Computed values

We ran r2SCAN+rVV10 on a single W adatom on Ta(110) with 0.25 ML In substituted into the top layer (remark: probably depends on the cell's size; the added element's arrangement is assumed) and found that its distance to the nearest Ta atom (at the easiest hop's saddle) is 2.36 Å, its height above the clean surface's outermost atom (at the easiest hop's saddle) is 1.29 Å, its Bader charge (at the easiest hop's saddle) is -0.43 e and its magnitude of its Hirshfeld spin moment (at the easiest hop's saddle) is 0.00 μB.